DFT results

[PBEsol] La3RhO7 (lanthanum rhodium oxide) (Cmcm, #63): E_form = -2.6 eV/atom
[r2SCAN] SrMnF6 (strontium manganese fluoride) (R-3m, #166): E_form = -3.3 eV/atom
[r2SCAN] Fe4CoAl (P4/mmm): E_form = -0.1 eV/atom
[SevenNet-0 (machine-learned potential)] AuCd2GaO4 (gold cadmium gallium oxide) (Aem2, #39): E_form = -1.0 eV/atom
[HSE06] Ag2 Ge1 Hg1 Se2 Te2 (Fmm2, #42) (remark: doubtful: it includes the strain energy of another functional's geometry): E_form = -0.2 eV/atom
[HSE06] VNbO4 (vanadium niobium oxide) (Pbcn, #60) (remark: doubtful: it includes the strain energy of another functional's geometry): E_form = -2.8 eV/atom
[r2SCAN] Ti2AgCu3 (P3m1): E_form = 0.1 eV/atom
[rev-vdW-DF2] hafnium lead carbide (Hf2PbC) (P63/mmc, #194) (remark: doubtful: it includes the strain energy of another functional's geometry): E_form = -0.7 eV/atom
[r2SCAN] NbVO5 (niobium vanadium oxide) (P-1, #2): E_form = -2.7 eV/atom
[r2SCAN] Ag-Au-Cu-Ga compound AgAuCu12Ga2 (Imm2, #44) (remark: doubtful: it includes the strain energy of another functional's geometry): E_form = 0.0 eV/atom
[MACE-MPA-0 (machine-learned potential)] Fe-Co-Ru-Ga compound FeCoRu2Ga4 (I4mm, #107): E_form = -0.2 eV/atom
[GAM] Mo1 N2 Na4 S2 (P-1, #2) (remark: doubtful: it includes the strain energy of another functional's geometry): E_form = -0.5 eV/atom
[SevenNet-0 (machine-learned potential)] Rh-Co-Ru compound Rh3Co3Ru2 (P2/m, #10): E_form = 0.1 eV/atom
[BEEF-vdW] Ba2SrLu4O9 (barium strontium lutetium oxide) (R32, #155) (remark: doubtful: it includes the strain energy of another functional's geometry): E_form = -3.3 eV/atom
[r2SCAN+rVV10] Rb2AgCl7 (rubidium silver chloride) (C2/m, #12): E_form = -1.2 eV/atom
[rVV10] Zr2SeTe3 (P-3m1): E_form = -1.0 eV/atom